DFT results

We ran PBEsol on a neutral O interstitial in TiTaNbC3 [Pm] (24-atom cell, from the pure elements) and found that its ΔE$_f$ is 2.1 eV.
When neutral Na on the Ta site in trigonal NaLiTa$_2$O$_4$ [P-3m1] (32-atom supercell at -0.8% equibiaxial strain parallel to (0001), pure elements as reservoirs) is calculated with PBEsol (remark: doubtful: it includes the strain energy of another functional's geometry), the ΔE$_f$ is 3.0 eV.
We ran MACE-MPA-0 (machine-learned potential) on a neutral vacancy on the Ta sublattice in trigonal TiTaNb$_2$N$_4$ [P3m1] (32 atoms per supercell, pure elements as reference) and found that its ΔE$_f$ is 2.5 eV.
We ran PBEsol on a neutral vacancy on the Si sublattice (next to 6 Ni and 2 Si) in monoclinic ordered NiGe$_{0.25}$Si$_{0.75}$ [Pm] (32 atoms per supercell, pure elements as reference) (remark: doubtful: it includes the strain energy of another functional's geometry) and found that its ΔE$_f$ is 2.4 eV.
We ran r2SCAN on a neutral vacancy on the Pt sublattice (5-fold site) in orthorhombic MoPt$_2$Si$_3$ [Pmc2$_1$] (24 atoms per supercell, pure elements as reference) and found that its ΔE$_f$ is 2.6 eV.
When a neutral vacancy on the Cu sublattice (site 1 of 2) in kesterite CZTSe (32 atoms per supercell, pure elements as reference) is calculated with PET-MAD-S 1.6 (machine-learned potential), the ΔE$_f$ is 0.4 eV.
We ran PBEsol on a neutral F vacancy (2-fold site) in TlAlF4 [I4/mcm] (24-atom cell, from the pure elements) and found that its ΔE$_f$ is 6.6 eV.
We ran PBE on a neutral N interstitial in HfMoN2 [P-6m2] (36-atom cell, from the pure elements) and found that its ΔE$_f$ is 3.4 eV.
When a neutral native Sb interstitial in trigonal Bi$_5$SbSeTe$_5$ [P3m1] (36 atoms per supercell, pure elements as reference) is calculated with PBE+D3 (remark: doubtful: it includes the strain energy of another functional's geometry), the ΔE$_f$ is 2.3 eV.
We ran PBEsol on neutral In on the Al site in orthorhombic ordered In$_{0.5}$Al$_{0.5}$Sb [Pmn2$_1$] (32 atoms per supercell, pure elements as reference) and found that its ΔE$_f$ is 0.1 eV.
When neutral Zr on the Hf site in trigonal HfZr$_2$S$_6$ [P-3m1] (36 atoms per supercell, pure elements as reference) is calculated with r2SCAN+rVV10 (remark: doubtful: it includes the strain energy of another functional's geometry), the ΔE$_f$ is 0.1 eV.
When a neutral vacancy on the As sublattice (site 2 of 5) in monoclinic ordered In$_{0.4}$Ga$_{0.6}$As [Cm] (40 atoms per supercell, pure elements as reference) is calculated with PBE (remark: doubtful: it includes the strain energy of another functional's geometry), the ΔE$_f$ is 1.6 eV.
We ran PBEsol on neutral Co on the Al site (10-fold site) in rhombohedral RuCoAl$_4$ [R-3m] (24 atoms per supercell, pure elements as reference) and found that its ΔE$_f$ is 1.4 eV.
We ran MACE-MPA-0 (machine-learned potential) on a neutral Ti vacancy in zinc-blende TiC [F-43m] (32-atom cell, Ti-rich) and found that its ΔE$_f$ is 6.3 eV.
We ran r2SCAN on a neutral Li interstitial in AgSbTe2 [R-3m] (28-atom cell, from the pure elements) and found that its ΔE$_f$ is -0.7 eV.
When a neutral vacancy on the O sublattice (next to 1 Nb) in perovskite-type rubidium niobate [Amm2] (30 atoms per supercell, pure elements as reference) is calculated with PBE (remark: doubtful: it includes the strain energy of another functional's geometry), the ΔE$_f$ is 4.9 eV.
We ran PET-OMat-S (machine-learned potential) on a neutral vacancy on the S sublattice (site 1 of 4) in hexagonal NbMo$_3$S$_8$ [P-6m2] (36 atoms per supercell, pure elements as reference) (remark: doubtful: it includes the strain energy of another functional's geometry) and found that its ΔE$_f$ is 2.8 eV.
When a neutral native Cd interstitial in cubic PdCd$_3$ [Pm-3m] (supercell of 32 atoms, under palladium-rich conditions) is calculated with PBEsol (remark: doubtful), the ΔE$_f$ is 3.0 eV.
When a neutral vacancy on the Y sublattice (site 2 of 3) in orthorhombic Y$_3$Sc$_4$InN$_8$ [Pmmm] (32 atoms per supercell, pure elements as reference) is calculated with SevenNet-l3i5+D3(BJ) (machine-learned potential), the ΔE$_f$ is 8.4 eV.
When a neutral vacancy on the N sublattice (site 3 of 8) in monoclinic SnGeSi$_4$N$_8$ [Pm] (28 atoms per supercell, pure elements as reference) is calculated with PBE, the ΔE$_f$ is 2.6 eV.
When a neutral Zn vacancy (next to 2 Cd, 2 Li, 6 Pt and 2 Zn) in LiPt3CdZn3 [P-4m2] (32-atom cell, from the pure elements) is calculated with WC (remark: doubtful: it includes the strain energy of another functional's geometry), the ΔE$_f$ is 1.9 eV.
We ran PBEsol on a neutral Al vacancy (site 3 of 3) in GaAlP2 [Cm] (36-atom cell, from the pure elements) and found that its ΔE$_f$ is 4.8 eV.
We ran PBEsol on a neutral vacancy on the Ba sublattice in tetragonal BaCdPF [P4/nmm] (32 atoms per supercell, pure elements as reference) (remark: doubtful) and found that its ΔE$_f$ is 5.6 eV.
We ran PET-OMat-S+D3(BJ) (machine-learned potential) on a neutral In-on-Sb antisite in InAlSbBi [R3m] (28-atom cell, from the pure elements) and found that its ΔE$_f$ is 1.5 eV.
We ran PET-OMat-S+D3(BJ) (machine-learned potential) on a neutral vacancy on the W sublattice (site 1 of 2) in hexagonal ordered W$_{0.75}$Mo$_{0.25}$S$_2$ [P-6m2] (48 atoms per supercell, pure elements as reference) and found that its ΔE$_f$ is 6.3 eV.
We ran SevenNet-l3i5 (machine-learned potential) on a neutral vacancy on the N sublattice (next to 5 Sc and 1 Y) in monoclinic YSc$_2$N$_3$ [C2/m] (24 atoms per supercell, pure elements as reference) and found that its ΔE$_f$ is 3.4 eV.
When neutral Sb on the Ni site in monoclinic NiSbTe$_4$ [P2/m] (24 atoms per supercell, pure elements as reference) is calculated with PBE, the ΔE$_f$ is 0.8 eV.
When a neutral vacancy on the Nb sublattice in L21 NbRu$_2$Al (32 atoms per supercell, pure elements as reference) is calculated with PET-OMAD-S (machine-learned potential), the ΔE$_f$ is 3.9 eV.
When neutral As on the Sb site in tetragonal Al$_4$PAs$_2$Sb [P-42m] (64 atoms per supercell, pure elements as reference) is calculated with PBEsol (remark: doubtful: it includes the strain energy of another functional's geometry), the ΔE$_f$ is -0.9 eV.
When a neutral vacancy on the P sublattice (site 1 of 2) in orthorhombic cadmium diphosphide (supercell of 24 atoms, under phosphorus-rich conditions) is calculated with SCAN (remark: doubtful: it includes the strain energy of another functional's geometry), the ΔE$_f$ is 2.3 eV.
When a neutral vacancy on the Pt sublattice in CaF2-type platinum dialuminide (supercell of 48 atoms, under platinum-rich conditions) is calculated with LDA (remark: doubtful: it includes the strain energy of another functional's geometry), the ΔE$_f$ is 3.9 eV.
When a neutral vacancy on the Zr sublattice (3-fold site) in trigonal ordered ZrS$_{1.5}$Te$_{0.5}$ [P3m1] (24 atoms per supercell, pure elements as reference) is calculated with PBE+D3(BJ), the ΔE$_f$ is 4.1 eV.